Simulation summary

orthorhombic UCo₂Si₂ (Fmmm, orthorhombic) by r²SCAN-L => total magnetic moment per atom 0.1 μ_B/atom